DFT results

At the r²SCAN+rVV10 level, an m-Hf0.5Zr0.5O2 (-101) slab in vacuum (P21/c, 8 cation layers) (3 HCl adsorbed on each side of the slab per 35 Å² cell, alternating Hf and Zr cation planes) (remark: not checked against measurements; sensitive to the arrangement of H; the k-mesh can miss a band edge) shows an E_vac − E_VBM averaged over both surfaces of 7.91 eV, an electron affinity averaged over both surfaces of 4.19 eV and a calculated energy gap (counting any surface states) of 3.72 eV. According to CCSD(T)//ωB97X-D3(BJ), the reaction GaH2F(g) → GaHF(g) + H(g) (remark: not checked against measurements) has a ΔE_diss(0 K) of 3.38 eV.